First-principles data

Q: What does SevenNet-l3i5 (machine-learned potential) give for CuPt-type In₀.₅Al₀.₅P?
A: The volume is 23.4 Å³ per atom.

Task: estimate the PET-MAD-S 1.6 (machine-learned potential) result for ordered Hf₀.₅Ti₀.₅PdCdZn (Pmm2) (2:2 superlattice) (remark: doubtful: it relaxed to a cell whose proportions differ from the given one's by over 8%).
Answer: volume 16.9 Å³ per atom

Task: estimate the PBEsol result for ordered Cd₀.₂₅Mg₀.₂₅Zn₀.₅S (P3m1).
Answer: lattice constant a 3.915 Å, lattice constant c 12.89 Å, density 3.841 g/cm³, mean distance to the nearest neighbour 2.363 Å and mean distance from S to its 4 nearest neighbours 2.406 Å

Task: estimate the HSE06@PBE result for an isolated sheet of CaCl₂.
Answer: calculated band gap 7.56 eV

Q: What does r²SCAN+D3(BJ) give for a sheet of TaS2 (two layers, turned 180°, S over S)?
A: The density of states within about 0.2 eV of the Fermi level is 0.505 states/eV per atom and the binding energy of the two layers is 0.305 J/m².

Q: What does revPBE+D3 give for a sheet of PbI2 (two layers, parallel, I over Pb)?
A: The binding energy of the two layers is 0.200 J/m².

Task: estimate the r²SCAN result for AgIn (C2/m).
Answer: density of states within about 0.4 eV of the Fermi level 0.310 states/eV per atom

Task: estimate the rev-vdW-DF2 result for an isolated sheet of CoI₂ (two stacked monolayers, same orientation, iodine above deeper-lying iodine).
Answer: net magnetic moment 0.33 μB per atom